Simulation summary

1. trigonal MgBr2(0001) grown on orthorhombic ThS2(011), coincidence cell 2: r2SCAN+rVV10 with HSE06 band edges VBM of MgBr2 relative to ThS2 -1.85 eV, CBM of MgBr2 relative to ThS2 1.96 eV